Crystal & lab value & Functional & Longitudinal velocity of sound [km s⁻¹] & S-wave velocity V$_S$ [km s⁻¹] & T$_{Debye}$ [K] \\
\hline
scheelite CaWO$_4$ & longitudinal speed of sound 4.697 km/s (tetragonal, 293 K, Hill average of single-crystal elastic constants), transverse speed of sound 2.472 km/s (tetragonal, 293 K, Hill average of measured adiabatic single-crystal elastic constants), Debye temperature 348.1 K (tetragonal, 295 K, from elastic constants, Hill average of single-crystal elastic constants) & PBE+D3 & 4.54 & 2.40 & 337 \\